compound  symmetry  case  theory  Zn Bader charge q (ground state) [e]  defect-induced change in the Bader charge on zinc [e]
IGZO  P2/m, #10  complex of a tin-for-gallium substitution and an oxygen vacancy defect, Ga and Zn ordered in rows, charge +1, on the O site with 2 Ga at 1.88 to 2.15 Å and 2 Zn at 1.97 Å, atom: Zn with 4 O at 1.96 to 2.23 Å, 2.0 Å from the defect  r2SCAN meta-GGA  1.20  -0.13